| compound | space group | theory | result |
|---|---|---|---|
| MnV₃ | R-3m | r2SCAN with spin–orbit coupling | m_orb(Mn) for M ∥ c 0.009 μ_B; orbital magnetic moment of manganese with spins along the a axis 0.007 μ_B |
| Ni4PtAl | C2/m | r2SCAN with spin–orbit coupling | Pt orbital magnetic moment (spin quantization axis along [104]) 0.037 μ_B |
| CoSrSi₂ | R-3m | r2SCAN with spin–orbit coupling | m_orb(Si) for M ∥ c 0.001 μ_B; orbital magnetic moment of cobalt with spins along the a axis 0.056 μ_B; orbital magnetic moment of silicon with spins along the a axis 0.003 μ_B |
| NiCu₂SbS₄ | I-42m | r2SCAN with spin–orbit coupling | m_orb(Ni) for M ∥ c 0.106 μ_B |
| CoFeTi₆ | I4/mmm | r2SCAN with spin–orbit coupling | m_orb(Fe) for M ∥ c 0.020 μ_B; orbital magnetic moment of iron with spins along the a axis 0.022 μ_B |
| BaCaMnS3 | Cmcm | r2SCAN with spin–orbit coupling | Mn orbital magnetic moment (spin quantization axis along [140]) 0.007 μ_B; μ_orb of Mn (spins ∥ [1 −0.02 0]) 0.007 μ_B |
| CuNi₄Y | P-6m2 | r2SCAN with spin–orbit coupling | m_orb(Y) for M ∥ c -0.002 μ_B; orbital magnetic moment of yttrium with spins along the a axis -0.003 μ_B |
| MnPbI₄ | C2/m | r2SCAN with spin–orbit coupling | μ_orb of Mn (spins ∥ [0.86 0 1]) 0.027 μ_B; orbital magnetic moment of manganese with spins along the b axis 0.028 μ_B |
| AuNi₂Mn | I4/mmm | r2SCAN with spin–orbit coupling | m_orb(Mn) for M ∥ c 0.001 μ_B; m_orb(Ni) for M ∥ c 0.038 μ_B; orbital magnetic moment of manganese with spins along the a axis 0.016 μ_B; orbital magnetic moment of nickel with spins along the a axis 0.022 μ_B |
| FeYB₂ | Pnma | r2SCAN with spin–orbit coupling | orbital magnetic moment of iron with spins along the b axis 0.044 μ_B |
| hexagonal potassium hexafluoromanganate | - | r2SCAN with spin–orbit coupling | orbital magnetic moment of manganese with spins along the a axis -0.015 μ_B |
| SnCrNaSe₄ | Pm | r2SCAN with spin–orbit coupling | μ_orb of Cr (spins ∥ [1 0 0.04]) -0.002 μ_B; orbital magnetic moment of chromium with spins along the b axis -0.005 μ_B |
| Fe₅V₄Ti | P4/mmm | r2SCAN with spin–orbit coupling | m_orb(Ti) for M ∥ c -0.022 μ_B; orbital magnetic moment of titanium with spins along the a axis -0.022 μ_B |
| Co₂MnCr | P4/mmm | r2SCAN with spin–orbit coupling | m_orb(Mn) for M ∥ c 0.009 μ_B; orbital magnetic moment of manganese with spins along the a axis 0.014 μ_B |
| Al₂Pd₉V | P4/mmm | r2SCAN with spin–orbit coupling | m_orb(V) for M ∥ c 0.013 μ_B; orbital magnetic moment of vanadium with spins along the a axis 0.011 μ_B |
| MnPd5Ag2 | I4/mmm | r2SCAN with spin–orbit coupling | m_orb(Mn) for M ∥ c 0.015 μ_B; orbital magnetic moment of manganese with spins along the a axis 0.015 μ_B |
| Pt₂Rh₅Co₂ | C2/m | r2SCAN with spin–orbit coupling | orbital magnetic moment of platinum with spins along the b axis 0.041 μ_B; orbital magnetic moment of cobalt with spins along the a axis 0.074 μ_B; orbital magnetic moment of platinum with spins along the a axis 0.056 μ_B |
| Fe₂Rb₃Cl₉ | P-3m1 | r2SCAN with spin–orbit coupling | m_orb(Fe) for M ∥ c 0.031 μ_B; orbital magnetic moment of iron with spins along the a axis 0.030 μ_B |
| MnGeI₄ | C2/m | r2SCAN with spin–orbit coupling | μ_orb of Mn (spins ∥ [1 0 0.72]) 0.027 μ_B |
| Ga₃Co₂Y | Cmcm | r2SCAN with spin–orbit coupling | orbital magnetic moment of cobalt with spins along the a axis 0.061 μ_B |
| IrFe₃Nb₂ | P6₃/mmc | r2SCAN with spin–orbit coupling | m_orb(Nb) for M ∥ c 0.019 μ_B; orbital magnetic moment of niobium with spins along the a axis 0.009 μ_B |
| MnZnPbF₆ | P-31c | r2SCAN with spin–orbit coupling | m_orb(Mn) for M ∥ c 0.002 μ_B; Mn orbital magnetic moment (spin quantization axis along [1 −1 0]) 0.002 μ_B |
| ScFe4P2 | P42/mnm | r2SCAN with spin–orbit coupling | m_orb(Sc) for M ∥ c -0.018 μ_B; m_orb(Fe) for M ∥ c 0.064 μ_B; orbital magnetic moment of scandium with spins along the a axis -0.014 μ_B; orbital magnetic moment of iron with spins along the a axis 0.059 μ_B |
| Al₄Rh₅Fe | P4/mmm | r2SCAN with spin–orbit coupling | m_orb(Fe) for M ∥ c 0.050 μ_B; orbital magnetic moment of iron with spins along the a axis 0.052 μ_B |
| PdMn₂N | R-3m | r2SCAN with spin–orbit coupling | μ_orb of Mn (spins ∥ [0.50 1 −0.01]) 0.002 μ_B; orbital magnetic moment of manganese with spins along the a axis 0.004 μ_B |
| ZnPt₂Co | I4/mmm | r2SCAN with spin–orbit coupling | m_orb(Pt) for M ∥ c 0.031 μ_B; orbital magnetic moment of cobalt with spins along the a axis 0.072 μ_B; orbital magnetic moment of platinum with spins along the a axis 0.036 μ_B |
| ZnPd₄Ni₂ | C2/m | r2SCAN with spin–orbit coupling | μ_orb of Ni (spins ∥ [1 0 −0.23]) 0.088 μ_B |
| CrRh₂Ge | I4/mmm | r2SCAN with spin–orbit coupling | m_orb(Cr) for M ∥ c 0.005 μ_B; orbital magnetic moment of chromium with spins along the a axis 0.018 μ_B |
| LaFeGa2 | Cmmm | r2SCAN with spin–orbit coupling | μ_orb of Fe (spins ∥ [1 0.58 0]) 0.054 μ_B; μ_orb of Fe (spins ∥ [1 −0.10 0]) 0.053 μ_B |
| ScHfFeCo | F-43m | r2SCAN with spin–orbit coupling | orbital magnetic moment of iron with spins along the a axis 0.019 μ_B |
| MnZnSrF₆ | P312 | r2SCAN with spin–orbit coupling | m_orb(Mn) for M ∥ c 0.002 μ_B; Mn orbital magnetic moment (spin quantization axis along [1 −1 0]) 0.002 μ_B |
| Sn₂CrF₆ | P-1 | r2SCAN with spin–orbit coupling | μ_orb of Cr (spins ∥ [1 0.27 −0.17]) -0.034 μ_B; μ_orb of Cr (spins ∥ [−0.14 0.80 1]) -0.011 μ_B |